DFT results

crystal & space group & functional & result \\
\hline
Na$_4$WO$_5$ & C2/m & DFT-PBE & net magnetic moment 0.0 μB per atom \\
LiLuTe$_2$ & P$\bar{4}$2$_1$m & r2SCAN+rVV10 & volume 28 Å³ per atom \\
RbKMnCl$_5$ & P4/mmm & r2SCAN+U & net magnetic moment 0.0 μB per atom \\
Sr$_3$LaP$_3$ & Pm$\bar{3}$m & DFT-r2SCAN & formation energy -1.3 eV per atom \\
Li$_7$TaO$_6$ & R3 & DFT-r2SCAN & density 4.22 g/cm³; energy above competing phases 35 meV/atom; cohesive energy 4.95 eV/atom \\
Mn$_3$Ru$_3$BAs$_2$ & P$\bar{6}$2m & DFT-r2SCAN & volume 13 Å³ per atom \\
TaTcP & Pnma & DFT-r2SCAN & formation energy -0.7 eV per atom \\
SrCuSi & P$\bar{6}$m2 & DFT-r2SCAN & net magnetic moment 0.0 μB per atom \\
LaCrSe2Cl & Cmcm & DFT-r2SCAN & largest atomic moment 3.58 μB; magnetisation 0.00 T; lead of parallel spins over the best other order -16 meV per magnetic atom \\
ferric antimonate & P$\bar{4}$2$_1$m & DFT-HSE06 & largest atomic moment 4.04 μB; magnetisation 0.00 T; lead of parallel spins over the best other order -80 meV per magnetic atom \\
KLa$_2$TaO$_6$ & P2$_1$/c & DFT-PBE & net magnetic moment 0.0 μB per atom \\
KNaMn$_2$As$_2$ & P4/nmm & DFT-r2SCAN & largest atomic moment 4.03 μB; magnetisation 0.00 T; lead of parallel spins over the best other order -416 meV per magnetic atom \\